Calculated properties

K2Pd(CN)4 in #14 by r²SCAN → 44 component of the elastic stiffness tensor in Voigt notation 5.8 GPa, 55 component of the elastic stiffness tensor in Voigt notation 3.6 GPa, 66 component of the elastic stiffness tensor in Voigt notation 4.8 GPa, 15 component of the elastic stiffness tensor in Voigt notation -1.9 GPa, 25 component of the elastic stiffness tensor in Voigt notation -2.5 GPa, 35 component of the elastic stiffness tensor in Voigt notation -2.6 GPa
ordered LaTe0.25Se0.25S0.5 in #10 by r²SCAN+rVV10 → 11 component of the elastic stiffness tensor in Voigt notation 123 GPa, 12 component of the elastic stiffness tensor in Voigt notation 42.9 GPa, 13 component of the elastic stiffness tensor in Voigt notation 58.8 GPa, 22 component of the elastic stiffness tensor in Voigt notation 123 GPa, 23 component of the elastic stiffness tensor in Voigt notation 58.8 GPa, 33 component of the elastic stiffness tensor in Voigt notation 108 GPa
NaInCr2O8·2H2O in #12 by r²SCAN → 46 component of the elastic stiffness tensor in Voigt notation 3.9 GPa
Co3Cr4(PO4)6 in #2 by r²SCAN+U → 24 component of the elastic stiffness tensor in Voigt notation 7.7 GPa, 25 component of the elastic stiffness tensor in Voigt notation -8.2 GPa, 26 component of the elastic stiffness tensor in Voigt notation -7.0 GPa, 34 component of the elastic stiffness tensor in Voigt notation -4.7 GPa, 35 component of the elastic stiffness tensor in Voigt notation -7.2 GPa, 36 component of the elastic stiffness tensor in Voigt notation -7.1 GPa
Ge2MoF8 in #2 by r²SCAN+U+rVV10 → 11 component of the elastic stiffness tensor in Voigt notation 36.0 GPa, 12 component of the elastic stiffness tensor in Voigt notation 14.3 GPa, 13 component of the elastic stiffness tensor in Voigt notation 13.3 GPa, 22 component of the elastic stiffness tensor in Voigt notation 47.9 GPa, 23 component of the elastic stiffness tensor in Voigt notation 19.5 GPa, 33 component of the elastic stiffness tensor in Voigt notation 47.8 GPa
Mn3RhAs4 in #10 by r²SCAN → 11 component of the elastic stiffness tensor in Voigt notation 143 GPa, 12 component of the elastic stiffness tensor in Voigt notation 61.4 GPa, 13 component of the elastic stiffness tensor in Voigt notation 61.2 GPa, 22 component of the elastic stiffness tensor in Voigt notation 147 GPa, 23 component of the elastic stiffness tensor in Voigt notation 71.5 GPa, 33 component of the elastic stiffness tensor in Voigt notation 135 GPa
PtAg3Zn4 in #123 by r²SCAN → 11 component of the elastic stiffness tensor in Voigt notation 176 GPa, 12 component of the elastic stiffness tensor in Voigt notation 78.1 GPa, 13 component of the elastic stiffness tensor in Voigt notation 113 GPa, 33 component of the elastic stiffness tensor in Voigt notation 123 GPa, 44 component of the elastic stiffness tensor in Voigt notation 62.5 GPa, 66 component of the elastic stiffness tensor in Voigt notation 33.9 GPa
Rb2SrCeO4 in #10 by r²SCAN → 11 component of the elastic stiffness tensor in Voigt notation 144 GPa, 12 component of the elastic stiffness tensor in Voigt notation 47.1 GPa, 13 component of the elastic stiffness tensor in Voigt notation 31.8 GPa, 22 component of the elastic stiffness tensor in Voigt notation 151 GPa, 23 component of the elastic stiffness tensor in Voigt notation 34.9 GPa, 33 component of the elastic stiffness tensor in Voigt notation 116 GPa
La3PdSi3 in C2/m by r²SCAN → 46 component of the elastic stiffness tensor in Voigt notation 7.6 GPa
BiIn2GaS6 in #11 by r²SCAN+rVV10 → 11 component of the elastic stiffness tensor in Voigt notation 66.0 GPa, 12 component of the elastic stiffness tensor in Voigt notation 20.9 GPa, 13 component of the elastic stiffness tensor in Voigt notation 20.4 GPa, 22 component of the elastic stiffness tensor in Voigt notation 106 GPa, 23 component of the elastic stiffness tensor in Voigt notation 25.8 GPa, 33 component of the elastic stiffness tensor in Voigt notation 81.5 GPa
Zr3Bi in #82 by r²SCAN → 11 component of the elastic stiffness tensor in Voigt notation 159 GPa, 12 component of the elastic stiffness tensor in Voigt notation 90.5 GPa, 13 component of the elastic stiffness tensor in Voigt notation 61.7 GPa, 33 component of the elastic stiffness tensor in Voigt notation 166 GPa, 44 component of the elastic stiffness tensor in Voigt notation 43.1 GPa, 66 component of the elastic stiffness tensor in Voigt notation 46.5 GPa
Bi3ZrNbO9 in #4 by r²SCAN → 44 component of the elastic stiffness tensor in Voigt notation 47.5 GPa, 55 component of the elastic stiffness tensor in Voigt notation 59.6 GPa, 66 component of the elastic stiffness tensor in Voigt notation 62.5 GPa, 15 component of the elastic stiffness tensor in Voigt notation -1.2 GPa, 25 component of the elastic stiffness tensor in Voigt notation 0.0 GPa, 35 component of the elastic stiffness tensor in Voigt notation -3.7 GPa
C10H12AgF3N2O2 in P-1 by r²SCAN+rVV10 → 45 component of the elastic stiffness tensor in Voigt notation -1.2 GPa, 46 component of the elastic stiffness tensor in Voigt notation -3.8 GPa, 56 component of the elastic stiffness tensor in Voigt notation -2.9 GPa
ZnNbF6 in #2 by r²SCAN → 11 component of the elastic stiffness tensor in Voigt notation 32.3 GPa, 12 component of the elastic stiffness tensor in Voigt notation -4.9 GPa, 13 component of the elastic stiffness tensor in Voigt notation 17.8 GPa, 22 component of the elastic stiffness tensor in Voigt notation 41.2 GPa, 23 component of the elastic stiffness tensor in Voigt notation 24.5 GPa, 33 component of the elastic stiffness tensor in Voigt notation 78.0 GPa
C15H11ClO in #2 by r²SCAN+rVV10 → 24 component of the elastic stiffness tensor in Voigt notation -0.7 GPa, 25 component of the elastic stiffness tensor in Voigt notation 0.6 GPa, 26 component of the elastic stiffness tensor in Voigt notation -0.4 GPa, 34 component of the elastic stiffness tensor in Voigt notation 7.6 GPa, 35 component of the elastic stiffness tensor in Voigt notation 6.4 GPa, 36 component of the elastic stiffness tensor in Voigt notation 3.3 GPa
La6P2TeS3 in C2/m by r²SCAN+rVV10 → 46 component of the elastic stiffness tensor in Voigt notation -12.2 GPa
SrIrSiO6 in #149 by r²SCAN → 11 component of the elastic stiffness tensor in Voigt notation 271 GPa, 12 component of the elastic stiffness tensor in Voigt notation 123 GPa, 13 component of the elastic stiffness tensor in Voigt notation 66.4 GPa, 33 component of the elastic stiffness tensor in Voigt notation 143 GPa, 44 component of the elastic stiffness tensor in Voigt notation 47.1 GPa, 15 component of the elastic stiffness tensor in Voigt notation 19.9 GPa
Fe5Co2 in #12 by r²SCAN → 44 component of the elastic stiffness tensor in Voigt notation 72.5 GPa, 55 component of the elastic stiffness tensor in Voigt notation 95.7 GPa, 66 component of the elastic stiffness tensor in Voigt notation 114 GPa, 15 component of the elastic stiffness tensor in Voigt notation 39.9 GPa, 25 component of the elastic stiffness tensor in Voigt notation -33.3 GPa, 35 component of the elastic stiffness tensor in Voigt notation -2.2 GPa
YRuIrB2 in #119 by r²SCAN → 11 component of the elastic stiffness tensor in Voigt notation 350 GPa, 12 component of the elastic stiffness tensor in Voigt notation 106 GPa, 13 component of the elastic stiffness tensor in Voigt notation 43.9 GPa, 33 component of the elastic stiffness tensor in Voigt notation 183 GPa, 44 component of the elastic stiffness tensor in Voigt notation 48.3 GPa, 66 component of the elastic stiffness tensor in Voigt notation 175 GPa
Sc3CoRu2 in #123 by r²SCAN → 11 component of the elastic stiffness tensor in Voigt notation 240 GPa, 12 component of the elastic stiffness tensor in Voigt notation 75.6 GPa, 13 component of the elastic stiffness tensor in Voigt notation 76.6 GPa, 33 component of the elastic stiffness tensor in Voigt notation 235 GPa, 44 component of the elastic stiffness tensor in Voigt notation 45.8 GPa, 66 component of the elastic stiffness tensor in Voigt notation 50.6 GPa
Al2Si2O5(OH)4 in #9 by r²SCAN+rVV10 → 11 component of the elastic stiffness tensor in Voigt notation 162 GPa, 12 component of the elastic stiffness tensor in Voigt notation 35.8 GPa, 13 component of the elastic stiffness tensor in Voigt notation 17.4 GPa, 22 component of the elastic stiffness tensor in Voigt notation 147 GPa, 23 component of the elastic stiffness tensor in Voigt notation 18.3 GPa, 33 component of the elastic stiffness tensor in Voigt notation 103 GPa
FeGa2Se2S2 in C2 by r²SCAN → 11 component of the elastic stiffness tensor in Voigt notation 95.1 GPa, 12 component of the elastic stiffness tensor in Voigt notation 37.4 GPa, 13 component of the elastic stiffness tensor in Voigt notation 12.3 GPa, 22 component of the elastic stiffness tensor in Voigt notation 64.8 GPa, 23 component of the elastic stiffness tensor in Voigt notation 34.4 GPa, 33 component of the elastic stiffness tensor in Voigt notation 77.7 GPa
Pd8InP2 in #12 by r²SCAN → 11 component of the elastic stiffness tensor in Voigt notation 237 GPa, 12 component of the elastic stiffness tensor in Voigt notation 119 GPa, 13 component of the elastic stiffness tensor in Voigt notation 133 GPa, 22 component of the elastic stiffness tensor in Voigt notation 257 GPa, 23 component of the elastic stiffness tensor in Voigt notation 134 GPa, 33 component of the elastic stiffness tensor in Voigt notation 219 GPa
Hf8C4N in R-3m by r²SCAN → 11 component of the elastic stiffness tensor in Voigt notation 368 GPa, 12 component of the elastic stiffness tensor in Voigt notation 95.2 GPa, 13 component of the elastic stiffness tensor in Voigt notation 91.1 GPa, 33 component of the elastic stiffness tensor in Voigt notation 331 GPa, 44 component of the elastic stiffness tensor in Voigt notation 87.6 GPa, 14 component of the elastic stiffness tensor in Voigt notation 19.5 GPa